DFT results

1. HfO2(-111) (monoclinic, hydroxylated, 2.3 terminal OH nm⁻² + 2.3 bridging OH nm⁻²), surface O atom (bonded to Hf, and to Ti of the adsorbate; accepting an H bond from O; 0.1 Å above the adsorbate-free surface's top heavy atom) beside the adsorbed product of the step O-H* + TiCl4 → O-TiCl3* + HCl, coverage 0.76 per nm²: r²SCAN+rVV10 (remark: the product may have lower forms) O–Hf bond length 2.12 Å, length of the O-Ti bond to the adsorbed species 1.73 Å, hydrogen-bond distance to the H of the donor O–H group 2.00 Å